{"formula": "YZrPSe", "sg": "R3m, #160", "xc": "r2SCAN", "lattice parameter along the a axis [Å]": 3.829, "lattice parameter c [Å]": 20.30, "density [g/cm^3]": 5.606, "avg. NN distance rNN [Å]": 2.689, "minimum atomic pair distance r_min [Å]": 2.588}
{"formula": "Hf4InN", "sg": "P2/m, #10", "case": "Sn_{Hf} center (site 3 of 5), with 6.25% tin", "xc": "r2SCAN", "lattice parameter along the a axis [Å]": 5.447, "b lattice parameter [Å]": 3.232, "lattice parameter c [Å]": 12.92, "average distance from the dopant site to its 12 nearest neighbors [Å]": 3.177, "volume change per atom [%]": 0.385}
{"formula": "NaGaTe2", "sg": "I-42d", "case": "Bi substituting for Te, 1 in 16", "xc": "r2SCAN", "lattice parameter along the a axis [Å]": 7.227, "lattice parameter c [Å]": 10.32, "average distance from the dopant site to its 2 nearest neighbors [Å]": 2.719, "volume change per atom [%]": -0.151}
{"formula": "Sr2CuO2BrI", "sg": "I4mm, #107", "xc": "r2SCAN", "lattice parameter along the a axis [Å]": 4.006, "lattice parameter c [Å]": 19.32, "density [g/cm^3]": 5.114, "avg. NN distance rNN [Å]": 2.524, "avg. distance from Br to its 5 NNs [Å]": 3.144}
{"formula": "NbVRu2", "sg": "P4/mmm, #123", "xc": "r2SCAN", "lattice parameter along the a axis [Å]": 2.929, "lattice parameter c [Å]": 6.800}
{"formula": "HoIn3", "sg": "Pm-3m, #221", "xc": "PBEsol", "lattice parameter along the a axis [Å]": 4.560, "density [g/cm^3]": 8.919, "avg. NN distance rNN [Å]": 3.225, "minimum atomic pair distance r_min [Å]": 3.225, "experiment": "a = 4.57 Å (ordered Cu3Au type)"}
{"formula": "NbWIr3Co3", "sg": "Amm2, #38", "case": "Ru_{Ir} center (site 1 of 2), on 1 of 12 sublattice sites", "xc": "r2SCAN", "lattice parameter along the a axis [Å]": 4.314, "b lattice parameter [Å]": 5.398, "lattice parameter c [Å]": 9.218, "average distance from the dopant site to its 12 nearest neighbors [Å]": 2.667, "volume change per atom [%]": -0.190}
{"formula": "ordered Mg0.5Zn0.5O", "sg": "P2/m, #10", "case": "Se_{O} center (next to 4 Mg and 2 Zn), on 1 of 16 sublattice sites", "xc": "r2SCAN", "lattice parameter along the a axis [Å]": 5.355, "b lattice parameter [Å]": 3.051, "lattice parameter c [Å]": 10.14, "average distance from the dopant site to its 6 nearest neighbors [Å]": 2.380, "volume change per atom [%]": 7.624}
{"formula": "TaMoS2Se2", "sg": "P2/m, #10", "xc": "r2SCAN+D3(BJ)", "lattice parameter along the a axis [Å]": 5.763, "b lattice parameter [Å]": 3.322, "lattice parameter c [Å]": 12.54, "density [g/cm^3]": 6.901, "avg. NN distance rNN [Å]": 2.465, "conventional unit cell angle β [degrees]": 90.09}
{"formula": "A15 Mo3Pt", "case": "Pd_{Pt} center, on 1 of 8 sublattice sites", "xc": "r2SCAN", "lattice parameter along the a axis [Å]": 4.983, "average distance from the dopant site to its 12 nearest neighbors [Å]": 2.780, "volume change per atom [%]": -0.101}
{"formula": "stannite Cu2HgSiTe4", "sg": "I-42m", "case": "Ir substituting for Hg, 1 in 5", "xc": "r2SCAN", "lattice parameter along the a axis [Å]": 6.131, "lattice parameter c [Å]": 11.71, "average distance from the dopant site to its 4 nearest neighbors [Å]": 2.569, "volume change per atom [%]": -1.704}
{"formula": "Si5C", "sg": "P2/m, #10", "case": "O_{C} center, on 1 of 4 sublattice sites", "xc": "r2SCAN", "lattice parameter along the a axis [Å]": 6.270, "b lattice parameter [Å]": 3.709, "lattice parameter c [Å]": 8.907, "d_avg (doped site to nearest atom) [Å]": 1.476, "volume change per atom [%]": 4.487}